Bi5Ge2Sr4 in P2/m by r²SCAN+rVV10 => real part of the dielectric function at 633 nm -6.1, imaginary part of the dielectric constant at a wavelength of 633 nm 14